Calculated properties

When the HfTa2C2(010) surface (Immm, orthorhombic) (6.5 Å film) is calculated with r²SCAN+D3(BJ)+SOC, the work function is 3.69 eV.

When the CoGe2(101) surface (I4/mcm, tetragonal) (5.6 Å film) is calculated with PBEsol, the work function is 4.65 eV.

We ran r²SCAN+rVV10 on an atomically thin sheet of TaMoS3Te (P2/m, monoclinic) (2 layers) and found that its work function is 5.90 eV.

When the TiNb2Mo3(010) surface (Amm2, orthorhombic) (4.6 Å film) is calculated with AM05, the work function is 4.07 eV.